DFT results

Na2LaO6I (space group R-3), -1% biaxial strain in the (11-20) plane / HSE06 / computed lowest direct bandgap 4.676 eV
ScSb3Se4Te2 (space group Cm) / HSE06+D3(BJ) / computed lowest direct bandgap 1.079 eV
NaYIn2Br6 (space group R3), +5.4% shear strain between [0001] and [11-20] / HISS / computed lowest direct bandgap 4.560 eV / E_strained − E_unstrained 2.009 meV per atom / σ_shear 0.331 GPa
Hf2ZrGeO8 (space group I-4) / PBEsol0 / computed lowest direct bandgap 7.083 eV